{"compound": "fcc Ga", "measured": "Ga (Cmce): density 5.9 g/cm³ (298 K, rounded value)", "method": "r2SCAN meta-GGA", "density ρ [g/cm3]": 6.45, "N(EF) [per eV per atom]": 0.38}
{"compound": "orthorhombic Pd₂BaO₃", "space_group": "Cmmm", "method": "r2SCAN meta-GGA", "density ρ [g/cm3]": 6.83, "energy above the convex hull of competing phases [meV per atom]": 140, "cohesive energy Ec [eV per atom]": 4.39}